DFT results

amorphous SiO2 with 4.1 OH per nm², carrying the product of O-H* + Mo(C6H6)2 → O-Mo(C6H6)(C6H6·H)*, reaction Mo(C6H6)(C6H6·H)* + H2 → MoH(C6H6)(C6H6·H)* + H* (with that H on an atom that held the fragment, and then MoC12H14 leaves to the gas), 1.45 nm² cell, gas at 10 Pa by transition-state theory on optB88-vdW//r2SCAN+rVV10 (remark: not checked against measurements; a lower path may exist; an upper limit; one patch of a glass that a learned potential made; the precursor's own reaction is doubtful; the slab has a lower form; with estimated vibrations) → log10 of the site-normalized net reaction rate in s⁻¹ at 150 °C, with competing channels neglected -9.7, log10 of the site-normalized net reaction rate in s⁻¹ at 250 °C, with competing channels neglected -6.2, log10 of the site-normalized net reaction rate in s⁻¹ at 350 °C, with competing channels neglected -3.9, log10 of the site-normalized net reaction rate in s⁻¹ at 450 °C, with competing channels neglected -2.2